ordered GaTe<sub>0.5</sub>Se<sub>0.25</sub>S<sub>0.25</sub>, neutral gallium-site vacancy (site 6 of 8) in a sheet, 32-atom cell | r²SCAN (remark: doubtful) | calculated largest E<sub>g</sub> near the Fermi energy: 0.684 eV
Mn<sub>2</sub>Fe<sub>10</sub>Pt<sub>2</sub>CoNi (Imm2) | r²SCAN | calculated band-gap energy: 0.0 eV
Co (Fm-3m), substitutional rhenium, 1 in 27 | r²SCAN | average DOS within approximately ±0.4 eV of the Fermi level: 0.839 states/eV per atom | spin polarization near the Fermi level: -51.70 % | total spin magnetic moment of the cell: 45.96 μB | maximum local spin moment: 1.895 μB
ordered Ta<sub>0.5</sub>Nb<sub>0.5</sub>N(10-10) surface (P-62m), 14.6 Å film | r²SCAN+SOC | calculated band-gap energy: 0.0 eV
VNi<sub>6</sub>Si (P4/mmm), platinum dopant on a nickel site (next to 8 Ni and 4 Si), 8.33% Pt | r²SCAN | lattice parameter a: 3.535 Å | unit-cell parameter c: 7.066 Å | doped-site bond distance d<sub>avg</sub>, averaged over the 12 nearest neighbours: 2.533 Å | lattice volume change on a per-atom basis: 3.750 %
TiS2I2, sheet | r²SCAN | valence band maximum below the vacuum level: 6.1 eV
NiHgF<sub>6</sub> (R-3), neutral interstitial lithium atom, 32-atom cell | HSE | calculated largest E<sub>g</sub> near the Fermi energy: 1.891 eV | calculated energy gap between occupied and unoccupied states: 0.125 eV | total spin magnetic moment of the cell: 1 μB | maximum local spin moment: 0.421 μB
Sn7Ge9 (Cm), neutral Sn vacancy (site 4 of 7), 48-atom cell | r²SCAN | average outward displacement of the defect's nearest neighbors: -0.438 Å | maximum change in position of a host atom: 0.500 Å
Mg<sub>6</sub>Y<sub>2</sub>Zr(11-20) surface (P6/mmm), 8.9 Å film | GGA-PBEsol | calculated band-gap energy: 0.0 eV
ordered TaAs<sub>0.4</sub>P<sub>0.6</sub> (P-6m2), neutral tantalum-site vacancy (site 3 of 3), 30-atom cell, from the pure elements | BEEF-vdW (remark: doubtful: it includes the strain energy of another functional's geometry) | formation energy E<sub>f</sub>: 4.1 eV
zinc-blende AlAs (F-43m), (110) surface, 12.1 Å film | HSE06@PBE | electron affinity: 4.0 eV; vs experiment: AlAs (F-43m): electron affinity 3.5 eV (300 K)
Ni (Fm-3m), (111) surface, 12.0 Å film | PET-OMat-S (machine-learned potential) | surface energy: 2.0 J/m²; vs experiment: Ni (Fm-3m): mean surface energy 2.28 J/m²
La<sub>2</sub>AuZn<sub>4</sub>Al<sub>3</sub> (P-4m2) | r²SCAN | average DOS within approximately ±0.4 eV of the Fermi level: 0.439 states/eV per atom
Ga<sub>6</sub>AsSb<sub>5</sub> (R3), aluminum dopant on a gallium site (site 4 of 4), 1 in 12 | HSE | calculated largest E<sub>g</sub> near the Fermi energy: 0.519 eV | calculated energy gap between occupied and unoccupied states: 0.519 eV
AgTlVF<sub>6</sub> (F-43m), neutral vanadium-site vacancy, 36-atom cell | GGA-PBEsol | average DOS within approximately ±0.4 eV of the Fermi level: 0.531 states/eV per atom | spin polarization near the Fermi level: -10.33 % | total spin magnetic moment of the cell: 0.999 μB | maximum local spin moment: 0.188 μB
KRb2Ag3O6 (P2/m) | r²SCAN-L | formation energy per atom: -0.8 eV per atom
ordered In<sub>0.25</sub>Al<sub>0.75</sub>As<sub>0.125</sub>Sb<sub>0.875</sub> (P3m1) | M06-SX | calculated largest E<sub>g</sub> near the Fermi energy: 0.685 eV | calculated energy gap between occupied and unoccupied states: 0.685 eV
Li6SnSi2F18 (P3) | GGA-PBEsol | electron effective mass m*: 1.54 mₑ
NiAs-type MgTe, rhodium dopant on a magnesium site, 1 in 18 | revM11 (remark: doubtful) | calculated largest E<sub>g</sub> near the Fermi energy: 4.734 eV | calculated energy gap between occupied and unoccupied states: 4.734 eV; vs experiment: undoped MgTe (phase not stated): band gap 3.49 eV
CaCoMnGe<sub>2</sub>(100) surface (I-4m2), 7.9 Å film | DFT-LDA | E<sub>vac</sub> − E<sub>F</sub>: 4.1 eV
Y<sub>4</sub>PdCu<sub>2</sub>Zn(11-20) surface (R-3m), 12.2 Å film | r²SCAN | average DOS within approximately ±0.2 eV of the Fermi level: 0.729 states/eV per atom
BaLaAu2Sn2 (P-3m1), (11-20) surface, 9.6 Å film | r²SCAN | average DOS within approximately ±0.2 eV of the Fermi level: 0.421 states/eV per atom
Ga<sub>8</sub>N<sub>5</sub>P<sub>3</sub> (P3m1), carbon dopant on a nitrogen site (site 1 of 5), 1 in 15 | mBEEF (remark: doubtful: it includes the strain energy of another functional's geometry) | energy of substitution: 1.8 eV
NiCu<sub>5</sub>Al<sub>6</sub> (Cmmm), neutral aluminum-site vacancy (next to 6 Al, 6 Cu and 2 Ni), 36-atom cell, from the pure elements | optB86b-vdW (remark: doubtful: it includes the strain energy of another functional's geometry) | formation energy E<sub>f</sub>: 0.6 eV